First-principles data

r2SCAN + Kubo-Greenwood on PBEsol geometries predicts that vacancies created by randomly removing Si atoms in orthorhombic titanium monosilicide (Pnma, No. 62) (12.0 defects per 100 total sites or 24% of Si sites, initial moments parallel, no phonons, isotropic average, spin-up and spin-down conductivities summed) (remark: spin mixing could raise it; may be somewhat high, as the method gives the perfect crystal a resistivity too; the host has few or slow carriers, so it may be off severalfold; some moments ended antiparallel, which may not be the lowest order; the lattice partly rebuilt itself on relaxing; a cell changed shape, which a film might not allow; not fully relaxed; this functional tends to overestimate metals' moments; relaxed without spin) has a residual (zero-temperature) resistivity of 194 uOhm cm and a residual resistivity per unit defect concentration of 16 μΩ cm per % of sites.

r2SCAN + Kubo-Greenwood on PBEsol geometries gives Zn randomly substituted for Al in cubic nickel monoaluminide (Pm-3m, No. 221) (c = 11.8/100 per lattice site, or 24% relative to Al sites only, static ions, directional average) a residual (zero-temperature) resistivity of 3.5 uOhm cm and a residual resistivity per unit defect concentration of 0.30 μΩ cm per % of sites.

PBEsol + Kubo-Greenwood predicts that chemical (antisite) disorder in cubic osmium monosilicide (Pm-3m, No. 221) (Bragg–Williams S = 0.75 (1 perfect order, 0 complete disorder), ferromagnetic initial moments, no thermal vibrations, orientationally averaged, spin-up and spin-down channels conducting in parallel) (remark: not checked against measurements; the true value may be far higher, owing to localization; run without spin, though such a defect may be magnetic; spin-orbit coupling, which is left out, would probably raise it; the lattice partly rebuilt itself on relaxing; relaxed without spin) has a residual (zero-temperature) resistivity of 298 uOhm cm.

PBEsol + Kubo-Greenwood gives randomly placed Ag atoms on Al sites in Al (Fm-3m) (12.0 per 100 lattice sites, atoms at rest, averaged over directions) a residual (zero-temperature) resistivity of 9.9 uOhm cm and a residual resistivity per unit defect concentration of 0.82 μΩ cm per % of sites.